DFT results

- LaRhAl2 (Cmcm): DFT-r2SCAN nearest neighbours (Rh–Al) 2.57 Å, nearest neighbours (La–Rh) 2.80 Å
- Sr3CrV2O9 (P-3m1): r2SCAN+U electrons per atom (filled shells, Cr 3d) 4.1, band centre from the Fermi level (filled shells, Cr 3d) -3.42 eV, electrons per atom (filled shells, V 3d) 2.9, band centre from the Fermi level (filled shells, V 3d) -4.89 eV, electrons per atom (filled shells, O 2p) 5.0, band centre from the Fermi level (filled shells, O 2p) -4.16 eV